Within scalar-relativistic r2SCAN, a two-atom system of uncharged K and As in free space (energies in the center-of-mass system, collision at zero impact parameter, lowest state found) (remark: not checked against measurements) is found to have a closest-approach distance at 1000 eV of 0.527 angstrom and a closest-approach distance at 3000 eV of 0.3558 angstrom. Within HSE06, Ag<sub>i</sub> in anatase titanium dioxide [No. 141] (remark: a further charge may be stable; a lower state may be missing; this method missed its lab check) is found to have a q<sub>max</sub> (stable charge states) of 3 e and a lowest stable charge state of 0.00 e. a two-atom system of uncharged Ti and Rh in free space (lowest-energy electronic solution found, interaction potential in units of the bare nucleus–nucleus Coulomb energy) was studied in scalar-relativistic r2SCAN (remark: not checked against measurements; r2SCAN's free Ti atom has a configuration that isn't the lowest in CCSD(T)), where its Coulomb screening factor for atoms 0.9 Å apart equals 0.0109, its Coulomb screening factor for atoms 1 Å apart equals 0.00712, its Coulomb screening factor for atoms 1.1 Å apart equals 0.00458, its Coulomb screening factor for atoms 1.2 Å apart equals 0.00283, its Coulomb screening factor for atoms 1.3 Å apart equals 0.00161 and its Coulomb screening factor for atoms 1.4 Å apart equals 0.000768. Within harmonic transition-state theory on rev-vdW-DF2, the CH<sub>2</sub>CHCHCH<sub>2</sub>* + O* → CH<sub>2</sub>CHCCH<sub>2</sub>* + OH* step on the (211) surface of Ir (remark: this method missed its lab check on barriers) is found to have a log₁₀(k<sub>1</sub>/s⁻¹), forward step, per site with θ = 1 for each adsorbed reactant, T = 200 °C of -9.3, a log₁₀(k<sub>1</sub>/s⁻¹), forward step, per site with θ = 1 for each adsorbed reactant, T = 300 °C of -5.4, a log₁₀(k<sub>1</sub>/s⁻¹), forward step, per site with θ = 1 for each adsorbed reactant, T = 400 °C of -2.7 and a base-10 logarithm of the per-site reverse rate constant in s⁻¹ at 300 °C and unit coverages of -0.8. V_N near the interfaces of Si<sub>3</sub>N<sub>4</sub> on polar-terminated Al<sub>0.25</sub>Ga<sub>0.75</sub>N (1.4 Å into the Al0.25Ga0.75N from interface 1, the metal face, (0001), of Al0.25Ga0.75N against Si3N4, total charge +2, reaction: H in the N vacancy → the vacancy + H on a nearby anion) was studied in HISS + transition-state theory with a kT/h prefactor (remark: one path at one site in one model; the products have a lower arrangement; not checked against measurements), where its zero-point-corrected log10 of the reverse reaction rate in s⁻¹ at 125 °C equals -2.7 and its zero-point-corrected log10 of the reverse reaction rate in s⁻¹ at 400 °C equals 3.9. Tetrakis(dimethylamido)hafnium adsorbed on a full inhibitor layer of methanethiol (bound by MeSH + OH* → CH3S* + H2O; 3.3 per nm²) on a-HfO<sub>2</sub> with a surface OH coverage of 6.7 per nm² (slab cell with a surface area of 1.19 nm²) was studied in transition-state theory on ωB97M-V//r2SCAN+rVV10 (remark: not checked against measurements; one patch of a glass that a learned potential made; with estimated vibrations), where its log10(k<sub>des</sub>/s⁻¹) for molecular desorption at 150 °C equals 11.6. Within rev-vdW-DF2, an ordered monolayer of the alcohol C8H18O (R-OH → RO* + ½ H2, R = octyl) on bare W(110) (4.72 molecules per nm², 1 per cell) (remark: this kind of calculation missed its lab check) is found to have a film thickness from the topmost atom of the uncoated substrate to the topmost atom of the monolayer, ignoring hydrogen of 10.0 angstrom. the gas-phase reaction AsH2(hmds) → AsH + SiMe3(NHSiMe3) (hmds: bis(trimethylsilyl)amido) was studied in PBE0-D3(BJ) (remark: not checked against measurements; the products need a change of spin), where its single-step barrier height in enthalpy at 298 K equals 177.0 kJ/mol and its ΔS‡ (298 K, 1 bar), one step equals 4 J/(mol K). interstitial Ag in amorphous Ti<sub>42</sub>Si<sub>8</sub>N<sub>50</sub> (largest interstitial voids as initial sites, relaxed, arithmetic mean over sites) was studied in PBEsol on r2SCAN geometries (remark: not checked against measurements; a learned potential made the glass; the glass settled further at some sites), where its solution energy relative to bulk Ag equals 0.80 eV. Within r2SCAN with semicore states, an O atom (bonded to 4 In at 2.11 to 2.36 Å) in glassy In<sub>2</sub>O<sub>3</sub> (defect-free, melt-quenched sample 4) (remark: such values missed their lab check; a learned potential made the glass) is found to have a ¹⁷O quadrupolar coupling constant C_Q of -1.85 MHz. Within r2SCAN, the (211) surface of NbC [Fm-3m] (15.6 Å slab, relaxed in the 1×1 cell, a cut that shares one atomic plane's atoms between the two sides, with C outermost on one side and Nb on the other, on the side cut with C outermost, for the Nb atom 0.71 Å below the outermost atom) (remark: may depend on the slab's thickness; r2SCAN probably overstates the clean faces' magnetism) is found to have an outward displacement from the ideal bulk position of -0.16 angstrom, an in-plane shift Δr<sub>∥</sub> from the bulk lattice site of 0.18 angstrom, a net Bader charge of 1.55 e and a minimum Nb-C distance of 2.063 angstrom. a free-standing (001) film of 6 cation layers cut from monoclinic (P21/c) ZrO2 (with 1 × (O replaced by NH) on each face per 27 Å² cell) was studied in r2SCAN+rVV10 (remark: the same calculation in HSE06 missed its lab check; sensitive to the arrangement of H; the k-mesh can miss a band edge), where its ionisation energy from the bulk band edge (mean of both faces) equals 6.65 eV.